First-principles data

amorphous oxide of In and Ga in the atomic ratio 3:1, In atom (bonded to 5 O; to 6 O without the defect; 2.41 Å from the defect) at an O vacancy holding one H (charge -1; as H on metal; the missing O was bonded to 2 In and 2 Ga; nearest metals Ga at 2.0 Å, In at 2.2 Å, In at 2.4 Å, Ga at 2.5 Å and Ga at 3.3 Å)
functional: r2SCAN
remark: not checked against measurements; a learned potential made the glass; it may ionize in a larger cell; metals trap two of the electrons, and in HSE06 such forms are almost never as stable as charge +1; includes a lasting rearrangement of the glass; without the cell's charged background, about 0.2 eV higher per unit of positive charge; with the core hole its sign may differ
initial-state In 1s binding-energy shift (relative to its element's mean in the defect-free film): 0.42 eV
initial-state In 1s binding-energy shift (relative to the same atom without the defect): 0.38 eV

interstitial carbon at the commensurate Ru(0001)/NiAl(110) interface, one solute atom per 0.93 nm², matched at 8:15 surface cells, rotated by 30°, Ru strained by -0.2% and -2.2%
functional: r2SCAN
remark: not checked against measurements; an idealized interface, with no sites tried inside the Ru; the conductor would break within itself first
free-surface segregation energy from an interstitial site in bulk NiAl (negative if bound) (solute on the Ru fracture surface): -2.90 eV

C [Fd-3m], Ru on C's site, in its lowest form at each charge
functional: r2SCAN
relaxation volume (charge +1, Fermi level at the valence band top): 12.6 Å³
relaxation volume (charge +1, Fermi level at the conduction band bottom): 13.4 Å³
slope of the formation energy with tensile biaxial strain in the (001) plane (charge +1, Fermi level at the valence band top, minimum over orientations): -663 meV/%
slope of the formation energy with tensile biaxial strain in the (001) plane (charge +1, Fermi level at the valence band top, maximum over orientations): -574 meV/%
slope of the formation energy with tensile strain under uniaxial stress along [110] (charge +1, Fermi level at the valence band top, minimum over orientations): -327 meV/%
slope of the formation energy with tensile strain under uniaxial stress along [110] (charge +1, Fermi level at the valence band top, maximum over orientations): -283 meV/%

gallium-doped TiO2 anatase with interstitial lithium (1 Ga in place of Ti and 1 Li_int in 16 formula units), lowest arrangement found, stress-free, space group C2
functional: r²SCAN+rVV10
remark: not checked against measurements
effective coordination number of Ga: 5.9
largest displacement of Ga from its ideal site: 0.03 Å
largest displacement of O from its ideal site: 0.06 Å
mean bond length of Li: 1.877 Å
shortest bond of Li: 1.869 Å
effective coordination number of Li: 4

Au atom occupying an Ta site in amorphous TaN, mean over sites
functional: RPBE on r²SCAN geometries
remark: not checked against measurements; a learned potential made the glass
substitution energy (against bulk Au and bulk Ta): 2.80 eV

a-InGaZnO (In:Ga:Zn = 4:2:3), Ga atom (bonded to 4 O and 1 H; to 4 O without the defect; 1.97 Å from the defect) at interstitial H (charge -1; as H on metal; nearest metals In at 1.9 Å, Ga at 2.0 Å, Ga at 2.1 Å, Ga at 2.8 Å and Zn at 3.4 Å)
functional: r2SCAN
remark: such values missed their lab check; a learned potential made the glass; usually not the lowest form at this charge
quadrupole coupling C_Q of ⁷¹Ga: -17.2 MHz
field-gradient asymmetry η: 0.75

zinc-blende InSb [F-43m], interstitial Cu
functional: HSE06 + a hydrogenic model with r²SCAN's band mass
remark: an unsure finite-size correction; a lower state may be missing; spin-orbit coupling matters here, and is left out; less sure for a partly filled d or f shell; this method missed its lab check
transition level above valence band (+1/0): 0.36 eV
transition level below conduction band (+1/0): 0.00 eV

bare Ru(0001) versus hydroxylated monoclinic ZrO2(-111), with 4.5 bridging OH per nm², initial uptake of bis(ethylcyclopentadienyl)ruthenium after the inhibitor acetic acid (100 Pa; a layer with a one-molecule gap in each cell wherever it stays), precursor at 10 Pa
functional: transition-state theory on optB88-vdW//r²SCAN+rVV10 (no better than guessing on published processes)
remark: r2SCAN+rVV10 missed its lab check on sticking probabilities; first steps on ideal surfaces, not a film's selectivity; the limits are for a further step that takes 1 s or no time; this approach missed its lab check on selectivity; uptake on Ru(0001) is rough; uptake on ZrO2 may be too low
lower limit of log10 of the uptake rate on Ru(0001) over that on ZrO2 (150 °C): -9.2
upper limit of log10 of the uptake rate on Ru(0001) over that on ZrO2 (150 °C): 15.9

SiC [F-43m, No. 216], substitutional Bi solute on the Si site at a coherent (111) twin boundary, a rotation twin, charge +1
functional: PBEsol on r²SCAN geometries
remark: not checked against measurements
segregation energy (on the site nearest the fault plane, negative if bound, from the side of the polar fault on which the guest's energy is lower): 0.065 eV
segregation energy (on the lowest site near the fault, negative if bound, from the side of the polar fault on which the guest's energy is lower): 0.003 eV

α-GaN, Cu_Ga defect, charge 0, spin 1, about Cs symmetry, nucleus: Ga with 4 N at 1.94 to 1.96 Å, 3.23 Å from the atom with the most spin
functional: DD-PBE0 on HSE06 geometries
remark: the sign means little, as η is near 1
quadrupole coupling eQVzz/h of ⁶⁹Ga: 4.52 MHz

a-InGaZnO (In:Ga:Zn = 4:1:1), O atom (neighbours In at 2.06 Å (which has 6 O), In at 2.08 Å (6 O), In at 2.11 Å (6 O)), defect-free, quenched sample 3, 1 eV broadening, energy scale calibrated to ZnO's measured peak
functional: LAK with a full core hole on r²SCAN geometries
remark: not checked against measurements; a learned potential made the glass
peak cross-section of the O K-edge absorption (1st of 2 peaks): 0.71 Mb
peak cross-section of the O K-edge absorption (2nd of 2 peaks): 0.85 Mb

the reaction CCC* → C2* + C* on Al/Sc-terminated Al3Sc(111)
functional: rev-vdW-DF2
remark: this method missed its lab check
activation barrier from the adsorbed reactant: 1.06 eV

an O vacancy in amorphous In2O3, 180-atom sample no. 1
functional: r2SCAN
remark: a learned potential made the glass; not checked against measurements; the RPA puts such levels lower in energy
transition level below conduction band (+2/0, between each charge's most stable site): -0.72 eV

SiH overlayer on tetragonal MoSi2(112) with Si termination, 1.24 nm² cell
functional: RPBE//rev-vdW-DF2
remark: not checked against measurements; lies above a mixture of thinner and denser layers in rev-vdW-DF2
mean formation energy per adsorbate (2.4 per nm², against SiH4(g) and H2(g)): 0.07 eV

ZnCdPt2 [P4/mmm, No. 123], r2SCAN structure
functional: r²SCAN+SOC + Boltzmann transport with a constant relaxation time
remark: the same calculation in r2SCAN missed its lab check on Hall coefficients for a constant mean free path
ordinary weak-field Hall coefficient at 295 K (negative if electron-like) (field along a): 0.052 ×10⁻¹⁰ m³/C
ordinary weak-field Hall coefficient at 295 K (negative if electron-like) (field along c): 1.46 ×10⁻¹⁰ m³/C
ordinary weak-field Hall coefficient at 295 K (negative if electron-like) (averaged over directions): 0.522 ×10⁻¹⁰ m³/C

monoclinic (P21/c) HfO2 with Y on 6.25% of the cation sites, Sc on 6.25% of the cation sites and compensating vacancies on 3.12% of the O sites, stress-free, one quasi-random Hf28Y2Sc2O62 cell
functional: PBEsol
remark: not checked against measurements
mean optical permittivity: 4.83